First-principles data

## 2H-silver, -1% biaxial strain in the (0001) plane
DFT (PBE) results
calculated band gap: 0.00 eV
expt.: unstrained Ag (Fm-3m): band gap 0 eV (a metal, no gap)

## monoclinic indium monoselenide, at 1.5 GPa
r2SCAN+rVV10 results
lowest zone-center optical phonon frequency (negative if imaginary): 54.09 cm-1